1. ordered Hf<sub>0.25</sub>Zr<sub>0.75</sub>O<sub>2</sub> [#121]: PBEsol (remark: doubtful: it includes the strain energy of another functional's geometry) energy of mixing from ZrO2 and HfO2 in the P42/nmc structure 0.184 meV/atom
2. Hf3ZrO8 [I-42m]: r2SCAN (remark: doubtful: it includes the strain energy of another functional's geometry) energy of mixing from ZrO2 and HfO2 in the P42/nmc structure 0.819 meV/atom
3. HfZrO4 [I41/a]: PBEsol (remark: doubtful: it includes the strain energy of another functional's geometry) energy of mixing from ZrO2 and HfO2 in the P42/nmc structure 0.436 meV/atom